With ωB97X-D3(BJ), we obtain for gaseous RuI2(CO)4⁺ (doublet, rearranged, cation of: tetracarbonyldiiodoruthenium) a smallest Ru–I separation of 2.671 angstrom and a smallest Ru–C separation of 1.939 angstrom.